First-principles data

We ran DFT (r2SCAN) on ordered TiGe1.5Si0.5 (C222_1, no. 20) and found that its D_calc is 6.16 g cm⁻³, its E_hull (compound itself excluded from the hull) is 77 meV atom⁻¹, its crystal binding energy relative to isolated atoms is 4.69 eV/atom and its N(EF) is 0.35 per eV per atom.
We ran r2SCAN+rVV10 on ordered Mg0.25Hg0.25Cd0.5Se (I-42m, no. 121) and found that its D_calc is 5.70 g cm⁻³, its E_hull (compound itself excluded from the hull) is 18 meV atom⁻¹ and its crystal binding energy relative to isolated atoms is 2.78 eV/atom.
We ran AMSET without the carriers' screening of phonons (r2SCAN's bands fitted to HSE06's, with spin-orbit coupling) on zincblende cadmium telluride and found that its relative contribution of polar optical phonons to electron scattering in the pure crystal at 600 K is 96 %, its best-to-worst-axis S²σ ratio at 600 K from AMSET, at the electron concentration that maximizes the best-axis S²σ is 1.0, its AMSET power factor at 600 K and optimal electron doping along the most favourable axis is 4.4 μW/(cm K²), its electrical conductivity σ calculated with AMSET for 10¹⁹ cm⁻³ electron doping at 600 K is 271 S/cm and its μe (n = 10¹⁹ cm⁻³, 600 K, AMSET) is 169 cm²/Vs.
When K2ZnTe2 (Ibam) is calculated with r2SCAN+rVV10, the D_calc is 3.81 g cm⁻³, the E_hull (compound itself excluded from the hull) is -51 meV atom⁻¹ and the crystal binding energy relative to isolated atoms is 2.74 eV/atom.
When a (2-1-12)-oriented surface of GaGeO3 (P-31m, no. 162) is calculated with DFT (r2SCAN), the surface formation energy is 1.16 J/m².
When α-Ni2P2O7 (P21/c) is calculated with r2SCAN+U, the bulk modulus B is 138 GPa.
When HgIn2O4 (Fd-3m, no. 227) (temperature: 300, grain: 20, mass of: Hg, mass: 65.0) is calculated with Boltzmann equation in r2SCAN, with Hg's mass set to 65, the r2SCAN Boltzmann-transport lattice thermal conductivity κ_lat at 300 K, averaged over x, y and z, with the mass of one element artificially changed is 6.91 W/m-K, the phonon thermal conductivity κph in the highest-κ direction at 300 K, from the Boltzmann equation with r2SCAN and a modified mass for one element is 6.91 W/m-K, the lowest directional κL at 300 K (r2SCAN, phonon BTE, mass of one element altered) is 6.91 W/m-K, the κ_lat anisotropy ratio (max/min) at 300 K from the r2SCAN phonon BTE with mass substitution on a single element is 1.00, the r2SCAN BTE isotope-pure κph at T = 300 K, averaged over directions, with one element assigned a different mass is 6.92 W/m-K and the average phonon linewidth-to-frequency ratio at 300 K from the r2SCAN Boltzmann transport equation with the mass of one element modified is 2.25 %.
When B3MnV (Cmcm, no. 63) is calculated with DFT (r2SCAN), the E_form is -0.67 eV/atom.
When Cl12Sc7 (R3, no. 146) is calculated with DFT (r2SCAN), the maximum on-site magnetic moment is 0.52 Bohr magnetons and the μ0M is 0.00 T.
When Hf2O6Ti (P4_2/mnm, no. 136) is calculated with r2SCAN0, the theoretical band-gap energy is 5.48 eV.
When BiIn2La (P4/mmm, no. 123) is calculated with r2SCAN+rVV10, the mean atomic volume is 28.1 Å³ per atom.
When a (011)-oriented surface of post-perovskite CaO3Pt is calculated with DFT (r2SCAN), the surface formation energy is 1.58 J/m².
When Ca3MoO6 (P2_1/c, no. 14) is calculated with r2SCANh, the E_form is -2.92 eV/atom.
We ran hybrid DFT (HSE06) on AlCuHg2S4 (I-4, no. 82) and found that its theoretical band-gap energy is 1.38 eV.
We ran hybrid DFT (HSE06) on orthorhombic CaHfO3 (Pnma) and found that its theoretical smallest direct band-gap energy Eg,dir is 6.15 eV.
We ran Meep, on r2SCAN with the gap of HSE06 on GeO4Ti (P-42_1m, no. 113) and found that its metalens zone efficiency at 633 nm is 41.7 %.
We ran DFT (r2SCAN) on a (011)-oriented surface of O7Si2SrZr (P2_1/c, no. 14) and found that its surface formation energy is 1.15 J/m².
When a (100)-oriented surface of Ag2RuSc8 (C2/m, no. 12) is calculated with DFT (r2SCAN), the E_vac − EF is 3.08 eV.
When CrFe3O8Zn2 (R-3m, no. 166) is calculated with Meep, on r2SCAN+U with the gap of HSE06, the 365 nm extinction ratio as a wire-grid polarizer is 2.3 dB and the transmission of the wire grid at 365 nm is 91 %.
We ran r2SCAN+rVV10, with independent particles on BiGa2Sb (I-42d, no. 122) and found that its imaginary part of the film's refractive index at 193 nm is 2.23 and its index of refraction of the film at 193 nm is 0.79.
When zinc-blende ZnS (F-43m) is calculated with a fit to the RPA's screening (on r2SCAN's bands), the range-separation parameter μ is 1.28 Å⁻¹.
We ran DFT (r2SCAN) on Ca3InMg2 (P-3m1, no. 164) and found that its middle principal plasma frequency normalised by the highest is 0.97, its flat-surface solar absorptance is 35 %, its visible light transmittance of a film 200 nm thick is 0.00 %, its −ε1/ε2 at 555 nm is 0.64, its reflectivity R(λ = 555 nm) is 62 % and its reflectivity difference ΔR between polarisations at λ = 555 nm is 3 points.
When ScGe2 (Cmcm) is calculated with DFT (r2SCAN), the r2SCAN resistivity of a square wire of width 8 nm at 300 K, including any spin-orbit correction is 24.4 micro-ohm cm, the electron Drude lifetime τD at T = 300 K from r2SCAN, with spin–orbit correction if any is 8.1 fs, the r2SCAN Ziman electron-phonon resistivity at 77 K, SOC-corrected where applicable is 2.95 micro-ohm cm, the plasma frequency (r2SCAN, with any SOC correction) is 5.58 eV, the temperature coefficient of the phonon-limited resistivity at 300 K (r2SCAN, with any spin-orbit correction) is 0.363 % per K and the resistivity anisotropy ρ_max/ρ_min (r2SCAN, with any spin-orbit correction) is 2.43.
When strontium ferrate(VI) (I4_1/a, no. 88) is calculated with hybrid DFT (HSE06), the theoretical smallest direct band-gap energy Eg,dir is 3.08 eV.